Formula & System & Method & Remark & Infrared intensity (per cell, field normal to the surface) [km/mol] \\
\hline
amorphous SiO2 surface carrying 4.1 × 10¹⁴ OH/cm² & band of the Si-O stretch of OH bonded to Si (the lower in wavenumber of 2 such; one mode per cell) at the reacting site after the step O-H* + SiMe2(NMe2)2 → O-SiMe(NMe2)2* + CH4, in-plane cell area of 1.5 nm² & r2SCAN+rVV10 & not checked against measurements; one small patch, and a learned potential made the glass; the product may have lower forms & 4.7 \\